{"compound": "Ca1 O3 Sr1 Y1", "space_group": "C2/m, monoclinic", "method": "MACE-MPA-0 (machine-learned potential)", "ΔHf [eV atom⁻¹]": -2.93}